Q: What does HSE06 give for TiNiAl2(110) [P4/mmm] (4.0 Å film) (remark: doubtful: it includes the strain energy of another functional's geometry)?
A: The surface energy is 1.7 J/m².

Task: estimate the r2SCAN result for the point defect Cr_{Al} in Nb2AlC MAX phase (1 in 8).
Answer: density of states within about 0.4 eV of the Fermi level 0.387 states/eV per atom, spin polarisation near the Fermi level 5.36 %, net spin moment of the cell 3.101 μB and largest spin moment on one atom 3.603 μB

Task: estimate the PBEsol result for Nb5Mo4 [I4/mmm].
Answer: volume 16 Å³ per atom

Task: estimate the HISS result for Au substituting for Ni in LaNiCuGa [R3m] (1 in 8).
Answer: density of states within about 0.4 eV of the Fermi level 0.504 states/eV per atom

Q: What does r2SCAN-L give for the neutral point defect Ne_{i} in Mg3Pt3In2 [P63/mcm] (32-atom cell, from the pure elements) (remark: doubtful: it includes the strain energy of another functional's geometry)?
A: The formation energy is 1.4 eV.

Task: estimate the HSE06 result for Mg3Pd3Ga2(010) [Cmcm] (9.9 Å film) (remark: doubtful).
Answer: work function 4.1 eV

Q: What does HSE06+D3(BJ) give for the point defect P_{As} (3-fold site) in Te3As4 [R-3m] (1 in 16) (remark: doubtful)?
A: The density of states within about 0.4 eV of the Fermi level is 0.191 states/eV per atom.

Q: What does PBEsol give for the point defect Sn_{Al} (site 2 of 2) in D022 VAl3 (1 in 27)?
A: The substitution energy is 1.0 eV.

Q: What does HSE06 give for MgY2Ag [P4/mmm]?
A: The calculated band gap is 0.0 eV.

Q: What does r2SCAN give for the neutral point defect B_{Fe} (14-fold site) in Fe12B5Si [Immm] (36-atom cell) (remark: doubtful: the cells may differ in a second way, such as a distortion that only some of them made, so their differences needn't come from the stated change)?
A: The density of states within about 0.4 eV of the Fermi level is 0.520 states/eV per atom, the spin polarisation near the Fermi level is -32.36 %, the net spin moment of the cell is 52.47 μB and the largest spin moment on one atom is 2.706 μB.

Task: estimate the r2SCAN result for Ti3GaO(110) [Cmcm] (5.9 Å film).
Answer: surface energy 2.1 J/m²

Q: What does PBEsol give for Rh3Si(101) [I4/mcm] (8.6 Å film)?
A: The density of states within about 0.2 eV of the Fermi level is 0.940 states/eV per atom.

Task: estimate the r2SCAN result for the point defect O_{P} (next to 3 Hf and 3 Ti) in ordered Hf1.5Ti0.5BiP [P3m1] (25% O).
Answer: density of states within about 0.4 eV of the Fermi level 0.453 states/eV per atom

Task: estimate the r2SCAN+rVV10 result for the (110) surface of ZrTi2V2N5 [I4/mmm] (8.5 Å film).
Answer: density of states within about 0.2 eV of the Fermi level 0.534 states/eV per atom

Task: estimate the vdW-DF3-opt2 result for the neutral point defect Ga_{Zr} in ZrNbGa [P4/nmm] (24-atom cell, from the pure elements) (remark: doubtful: it includes the strain energy of another functional's geometry).
Answer: formation energy 1.9 eV

Q: What does SevenNet-l3i5 (machine-learned potential) give for Al2Ga2N3P [Pm]?
A: The bulk modulus is 124 GPa.

Q: What does PBEsol give for Na substituting for Sr in SrSc2TiO6 [Pmn21] (1 in 4)?
A: The net spin moment of the cell is 1 μB and the largest spin moment on one atom is 0.324 μB.

Q: What does vdW-DF2 give for the neutral point defect Au_{Mg} in Mg2Au2Ag [P4/mbm] (30-atom cell, from the pure elements)?
A: The formation energy is 1.1 eV.

Q: What does optB86b-vdW give for the neutral point defect V_{Sc} (site 2 of 4) in Y2Sc4InN7 [Imm2] (28-atom cell, from the pure elements) (remark: doubtful: it includes the strain energy of another functional's geometry)?
A: The formation energy is 9.5 eV.

Q: What does r2SCAN+D3(BJ) give for the point defect Br_{S} (site 10 of 10) in Ta2W3S10 [P1] (1 in 20)?
A: The lattice constant a is 3.239 Å, the lattice constant b is 6.404 Å, the lattice constant c is 14.14 Å, the mean distance from the doped site to its 3 nearest neighbours is 2.588 Å and the change in volume per atom is 1.046 %.

Task: estimate the LDA result for the point defect In_{Nb} in a sheet of NbOBr2 (1 in 8).
Answer: calculated gap between filled and empty levels 0.101 eV

Task: estimate the WC result for the point defect Cd_{Si} in Ta2Si [I4/mcm] (1 in 8) (remark: doubtful: it includes the strain energy of another functional's geometry).
Answer: substitution energy 3.6 eV

Task: estimate the SCAN result for Mg4ZrNb3N8 [R-3m].
Answer: density of states within about 0.4 eV of the Fermi level 0.267 states/eV per atom

Task: estimate the r2SCAN result for Ag substituting for In in AuIn2 [Fm-3m] (6.25% Ag).
Answer: lattice constant a 6.549 Å, mean distance from the doped site to its 4 nearest neighbours 2.877 Å and change in volume per atom -0.767 %